DFT results

## AlAsO4 (aluminum arsenate) [I-4, no. 82]
r2SCAN+rVV10 results
enthalpy of formation: -2.18 eV atom⁻¹
experiment: AlAsO4 (P3121): formation enthalpy -1431.1 kJ/mol, or -2.4721 eV/atom (298.15 K)

## Co3Ga2Sb2 [Immm]
r2SCAN meta-GGA results
enthalpy of formation: 0.10 eV atom⁻¹